First-principles data

We ran r2SCAN+U, with HSE06's ε∞ on Li2FeSiO4 (Pmn21) and found that its maximum longitudinal piezoelectric voltage coefficient is 134.1 mV m/N, its maximum thickness-extensional electromechanical coupling k_t² is 11.3 %, its highest piezoelectric coupling k² for thickness-shear vibration is 12.7 % and its maximum energy harvesting figure of merit e31,f²/ε is 15.5 GPa.